compound, system, theory, remark, result
a-Si3N4 with an areal density of 4.3 per nm² for NH2 and 4.3 per nm² for NH, "(diisopropylamino)silane adsorbed, 1.16 nm² cell", transition-state theory on optB88-vdW//r²SCAN+rVV10, not checked against measurements; one patch of a glass that a learned potential made; the slab has a lower form, Arrhenius activation energy of molecular desorption at 250 °C 0.70 eV; log10 k_des (k_des in s⁻¹) for desorption of the intact molecule at 150 °C 9.4; log10 k_des (k_des in s⁻¹) for desorption of the intact molecule at 250 °C 11.0; log10 k_des (k_des in s⁻¹) for desorption of the intact molecule at 350 °C 12.1; log10 k_des (k_des in s⁻¹) for desorption of the intact molecule at 450 °C 12.8
sapphire (aluminum oxide), "Se on the O site, net spin 1 μB at charge +1 and 0 μB at charge 0", r²SCAN, one charge is never the lowest (negative U); such values missed their lab check, "spectral width of the emission at T = 0 K (e⁻ capture, initial q = +1) 0.71 eV"
cubic yttria, "native O interstitial, charge -1, spin 1/2, about C1 symmetry, nucleus: O with 4 Y at 2.23 to 2.30 Å, 2.71 Å from the atom with the most spin", r²SCAN on HSE06 geometries, this charge is never the stable one; in a test radical the isotropic part was over 25% off the all-electron value, ¹⁷O isotropic hyperfine coupling constant -12.2 MHz; ¹⁷O axial hyperfine parameter b with A∥ = a + 2b -9.29 MHz
amorphous In-Ga-Zn oxide (In:Ga:Zn = 1:1:2), "Zn atom (bonded to 5 O; to 4 O without the defect; 3.93 Å from the defect) at interstitial H (charge -1; as a hydroxyl; nearest metals Zn at 2.3 Å, Zn at 2.5 Å, Zn at 2.6 Å, In at 2.9 Å and Zn at 2.9 Å)", LAK on r²SCAN geometries, "such values missed their lab check; a learned potential made the glass; it may ionize in a larger cell; metals trap two of the electrons, and in HSE06 such forms are almost never as stable as charge +1; includes a lasting rearrangement of the glass", C_Q(⁶⁷Zn) -16.3 MHz
the gas-phase reaction LaCp2(SiMe3) → LaCp2 + SiMe3, -, a collision-limit estimate on r²SCAN-D4//PBE0-D3(BJ), not checked against measurements, log10 of the upper-bound first-order rate constant (s⁻¹) in the high-pressure limit at 200 °C -3.8; log10 of the upper-bound first-order rate constant (s⁻¹) in the high-pressure limit at 300 °C 0.2; log10 of the upper-bound first-order rate constant (s⁻¹) in the high-pressure limit at 400 °C 3.0
SiICH2CHCH2(ads) → SiCH2CHCH2(ads) + I(ads) on Ni-terminated δ-Ni2Si(100) (axes b < a < c), -, harmonic transition-state theory on r²SCAN+rVV10//rev-vdW-DF2, the same calculation in rev-vdW-DF2 missed its lab check on barriers, "lg(k_fwd/s⁻¹) at 200 °C 11.4; lg(k_fwd/s⁻¹) at 300 °C 11.6; lg(k_fwd/s⁻¹) at 400 °C 11.7; log10(k_rev/s⁻¹) at 300 °C, per site at unit coverages 5.7"
intermediate in the aqueous cleavage of the Si-O bond of Si(NHSiH3)(OSiH3)(OH)-OSiH3 (a cluster model of silicon oxynitride) by HF with H3O⁺, "3 further explicit waters, etchant at 1 mol/L, its parts already together, associative path; at this point: adduct", B3LYP-D4/C-PCM, -, Si–O(leaving group) distance 1.648 Å; silicon–fluorine distance in the new bond 1.708 Å; angle subtended at the central atom by the added group and the leaving group 93 degrees
a-Ga-Zn-O (cation ratio Ga:Zn = 1:2), "Zn atom (neighbours O at 1.89, 1.96 and 2.03 Å; nearest metal Zn at 2.86 Å; 1.92 Å from the defect) at an O vacancy (charge +1; the missing O was bonded to 1 Ga and 3 Zn; nearest metals Zn at 1.6 Å, Zn at 1.9 Å, Zn at 2.2 Å, Ga at 3.2 Å and Zn at 3.2 Å)", HSE06 on r²SCAN geometries, a learned potential made the glass; this form is never the stable one in HSE06, atomic s spin population ρs in the PAW sphere 0.037 electrons; p component of the local spin magnetization in the PAW sphere 0.042 electrons; d component of the site-projected spin magnetisation (PAW sphere) 0.012 electrons